Calculated properties

Formula & Functional & Remark & Result \\
\hline
amorphous Co62Zr17Fe14Ni7 & DFT (r2SCAN) & a learned potential made the glass & density 8.219 g/cm³; mean coordination 12.4; mean bond length 2.631 Å; formation energy -0.0310 eV/atom \\
a-Ge₁₇Se₂₀Te₆₃ & r2SCAN+rVV10 & a learned potential made the glass & density 5.200 g/cm³; Young's modulus 18.3 GPa; mean coordination 2.42; mean bond length 2.634 Å; formation energy 0.0157 eV/atom \\